Q: What does r2SCAN give for Ni3Pt5Si8Ge8 (I4/mmm)?
A: The average DOS within approximately ±0.4 eV of the Fermi level is 0.324 states/eV per atom and the mixing enthalpy with respect to P4/mmm NiSiGe and P4/mmm PtSiGe is 13.80 meV/atom.

Q: What does r2SCAN give for Zr on the Sc site (Zr_Sc) in Sc2SbTe (R-3m) (1/14 substitution)?
A: The cell length a is 4.154 Å, the unit cell dimension c is 20.51 Å, the average nearest-neighbor distance at the 6-coordinate dopant site is 2.964 Å and the lattice volume change on a per-atom basis is -0.038 %.

Q: What does HSE06 give for CaGa3Al(1 0 0) surface (I4mm) (slab thickness = 6.5 Å)?
A: The work function is 4.1 eV.

Q: What does HSE06 give for Br substituting for Te (site 2 of 2) in La4AsTe3 (Cmmm) (1 in 12) (remark: doubtful: it includes the strain energy of another functional's geometry)?
A: The ΔE_sub is 0.7 eV.

Task: estimate the AM05 result for a neutral Cu-site vacancy (V_Cu) in NbPtCu4 (F-43m) (24 atoms per supercell) (remark: doubtful: the average over energy may be far from the value at the Fermi level itself, and can even change the other way).
Answer: average DOS within approximately ±0.4 eV of the Fermi level 0.466 states/eV per atom

Q: What does PBEsol give for Hf substituting for Sc (site 2 of 2) in Sc6GeSe2S3 (C2/m) (1 in 18)?
A: The ΔE_sub is 1.2 eV.

Q: What does HISS give for HgZnTe2(1 0 0) surface (Pna2_1) (slab thickness = 7.7 Å)?
A: The electron affinity is 3.7 eV.

Task: estimate the revTPSS result for antifluorite Mg2Ge (Fm-3m).
Answer: atomic volume 22 Å³/atom

Task: estimate the HLE16 result for a neutral S-site vacancy (V_S) (site 2 of 4) in Zn2SSe (Pm) (32 atoms per supercell).
Answer: calculated maximum gap around the Fermi energy 1.834 eV and calculated HOMO-LUMO gap 1.834 eV

Q: What does r2SCAN give for Zr2Fe3Si(10-10) surface (P6_3/mmc) (slab thickness = 4.3 Å)?
A: The average DOS within approximately ±0.2 eV of the Fermi level is 0.982 states/eV per atom, the degree of spin polarisation around E_F is -22.88 % and the largest local spin magnetic moment μ_spin is 2.753 Bohr magnetons.

Q: What does OFR2 give for a neutral C-site vacancy (V_C) (site 2 of 2) in Y8C4Bi (C2/m) (26 atoms per supercell)?
A: The average DOS within approximately ±0.4 eV of the Fermi level is 0.838 states/eV per atom.

Q: What does r2SCAN give for Ca4AgAuCu8As6 (I-42m)?
A: The formation energy from the elements is -0.5 eV atom⁻¹.

Q: What does BEEF-vdW give for P substituting for Sb (site 2 of 3) in Al6AsSb5 (C2) (1 in 20) (remark: doubtful: it includes the strain energy of another functional's geometry)?
A: The ΔE_sub is -0.6 eV.

Task: estimate the r2SCAN+rVV10 result for Nb on the Ti site (Nb_Ti) in Ti2V3Fe (R-3m) (with 25% niobium).
Answer: average DOS within approximately ±0.4 eV of the Fermi level 0.747 states/eV per atom

Q: What does r2SCAN give for O substituting for N (site 3 of 3) in Ga2NAs (Pm) (1 in 6)?
A: The ΔE_sub is -2.6 eV.

Task: estimate the HSE06 result for SrYMg4Pt2 (Pm).
Answer: calculated energy gap 0.0 eV